DFT results

Formula; Space group; System; Method; Remark; Result
an O vacancy with added F near the interface of monoclinic HfO2(001) on amorphous SiO2; -; 0.8 Å into the monoclinic HfO2 from interface 2; DFT-HSE06; one site in one model; "integrated spin density in charge state +1 0.00 μ_B; d_min of the F atom (bond to Hf, q = +1) 2.032 Å; partial charge of the fluorine atom from intrinsic atomic orbitals, charge state +1 -0.46 e"
tungsten semicarbide; P-31m, No. 162; chlorine trapped by the carbon vacancy, most favorable of the nonequivalent C sites, Cl surrounded by 6 W and 7 C, counting the cost of creating the vacancy, Cl supplied by HCl with H2 evolution, C chemical potential from its elemental phase; RPBE on rescaled r2SCAN geometries; not checked against measurements; "solution energy without ZPE correction 5.91 eV; ΔE_sol (with r2SCAN ZPE correction) 5.92 eV"
adsorbate-free Pt(111); -; "C atom (in CH3; bonded to 3 H, and to Pt of the surface) of the adsorbed product of the step GaMe3 → GaMe2* + Me*, adsorbate coverage of 0.94 per nm²"; r2SCAN ΔSCF on r2SCAN+rVV10 geometries; "its lab check passed, but had no case like this; the program warned about the relaxation's electronic state; the product may have lower forms"; C 1s core-level binding energy relative to EF (calibrated against one experimental peak) 282.94 eV
Zr-doped MgZnO2 (Pmc2₁) with 3.12% of the Mg sites replaced by Zr (6.6×10²⁰ cm⁻³); -; ordered alloy, periodically repeated neutral dopants, lattice constants fixed at the undoped r2SCAN values; DFT-r2SCAN; not checked against measurements; spin-orbit correction to the Fermi energy measured from the conduction band minimum of the undoped host with rigid bands at the same electron density 0.000 eV